Simulation summary

cubic In2MgCa [Fm-3m] / SevenNet-l3i5 (machine-learned potential) / compression modulus 38 GPa
tetragonal Rh3HfTi2 [P4/mmm] / SevenNet-l3i5 (machine-learned potential) / volume 15.9 Å3/atom